Calculated properties

- NiAl in R-3m: EAM (force field) (remark: without LO-TO splitting) top optical phonon 372 cm-1